Compound, Symmetry, Case, Functional, Remark, Result
YScAlIn₃Te₆, C2, -, DFT-LDA, -, "near-Fermi-level density of states (DOS, window half-width ≈ 0.4 eV) 0.252 states/eV per atom; energy relative to the composition-weighted average of YSc₂In₃Te₆ and YAl₂In₃Te₆ in their C2/m forms 7.369 meV/atom"
Al₆AsP₅, Cm, -, DFT (PBEsol), -, V/N 20.9 Å³/atom
La4Ag3Cu, P4/mmm, "(110) surface, 13.1 Å film", vdW-DF-C09, doubtful: it includes the strain energy of another functional's geometry, surface energy σ 1.14 J m⁻²
Ni₂CuAl₄, C2/m, -, DFT (PBEsol), -, enthalpy of formation -0.43 eV per atom
TiTaIr2, P4/mmm, -, DFT (r2SCAN), -, "near-Fermi-level density of states (DOS, window half-width ≈ 0.4 eV) 0.514 states/eV per atom"
Sc₃Ru₂Co, -, "(110) film, about 9 Å thick ({110} on the underlying cubic axes)", hybrid DFT (HSE06), -, "near-Fermi-level density of states (DOS, window half-width ≈ 0.2 eV) 0.620 states/eV per atom"
RhHg₂, P4/mmm, "neutral V_Hg center, 24-atom cell, Rh-rich", r²SCAN+SOC, -, formation energy 1.80 eV
Hf₅ZrN₅, C2/m, "neutral V_Hf center (site 3 of 3), 33-atom cell", hybrid DFT (HSE06), -, "near-Fermi-level density of states (DOS, window half-width ≈ 0.4 eV) 0.291 states/eV per atom"
BaMgBiF(100) surface, P4/nmm, 7.0 Å film, DFT (r2SCAN), -, EA 2.55 eV
Co₂Se₂BrCl, P1̄, -, r²SCANh, doubtful: it includes the strain energy of another functional's geometry, energy relative to the composition-weighted average of CoSeBr and CoSeCl in their C2/m forms 0.737 meV/atom
CdSnSb₂, I4̄2d, -, DFT (PBEsol), -, enthalpy of formation 0.01 eV per atom
Ta₄Mo(100) surface, I4/m, 18.2 Å film, LDA (VWN), doubtful: it includes the strain energy of another functional's geometry, surface energy σ 3.12 J m⁻²